DD-r2SCANH with spin-orbit coupling gives α-PbO2-type GeO2 [Pbcn] a calculated band gap of 5.2 eV. Experimentally, GeO2 (rutile, P42/mnm) has a band gap of 4.68 eV. DFT (r2SCAN) gives Ag7V8O24 [C2] a bulk modulus B_0 of 42 GPa. r2SCAN+U+rVV10 gives the (001) surface of Na5Fe6O12 [P-1] a surface energy σ of 0.6 J m-2. r2SCAN+rVV10 predicts that Sc3Pt5Bi4 [P-43m] has a mass density of 12.08 g/cm^3, an energy relative to competing phases of 211 meV/atom, a cohesive energy of 5.15 eV/atom and a density of states at the Fermi energy of 0.93 per eV per atom.